DFT results

In experiments on Ni (Fm-3m), the saturation moment per atom is 0.6 μB (fcc). When nickel (Ni) is calculated with DFT (LDA), the net magnetization is 0.6 μ_B/atom.